DFT results

compound & space group & case & functional & result \\
\hline
BiCrF6 & R-3 & neutral Cr vacancy, 32-atom cell & DFT-PBEsol & net spin moment of the cell 6 μB; largest spin moment on one atom 2.002 μB \\
Ga6N5Sb & Pm & neutral N-on-Ga antisite (site 1 of 6), 24-atom cell & DFT (r2SCAN) & density of states within about 0.4 eV of the Fermi level 0.107 states/eV per atom \\
orthorhombic AlInAsSb & Pmn2$_{1}$ & neutral As vacancy, supercell size: 32 atoms & hybrid DFT (HSE06) & computed widest gap near the Fermi level 0.379 eV; computed gap between filled and empty levels 0.000 eV \\
tetragonal CdK$_{2}$GeSe$_{4}$(100) slab & I$\bar{4}$2m & 4.0 Å slab & DFT (r2SCAN) & ionization potential 5.73 eV \\
rhombohedral AgMgCl$_{3}$ & R$\bar{3}$ & - & DFT-PBEsol & lowest optical phonon at the zone centre (negative if imaginary) 29.79 cm⁻¹ \\
trigonal ZrHfSe$_{2}$Te$_{2}$ & P3m1 & Nb incorporated on the Zr sublattice (site 1 of 2), 1 out of 6 & r2SCAN+D3(BJ) & substitution energy 2.21 eV \\
rhombohedral Ga$_{2}$In$_{3}$As$_{4}$Sb(11$\bar{2}$0) slab & R3m & 8.5 Å slab & DFT-PBEsol & surface energy 0.46 J/m² \\
antiferroelectric potassium cyanide(001) slab & - & 5.3 Å slab & r2SCAN+rVV10 & electron affinity 0.69 eV \\